Calculated properties

We ran rev-vdW-DF2 on an ordered monolayer of the carboxylic acid C12H24O3 (R-COOH → RCOO* + ½ H2, R = 11-hydroxyundecyl) on (110) face of bare molybdenum (packing density 4.09 molecules/nm², 2 per supercell) (remark: not checked against measurements; a carboxylate has bent over, and binds through its carbon too) and found that its energy of reaction per attached molecule starting from the unfunctionalised substrate and the gas (negative if downhill) is -3.24 eV and its areal reaction energy ΔE/A (uncoated surface and gas as reference, ΔE < 0 favorable) is -13.3 eV/nm².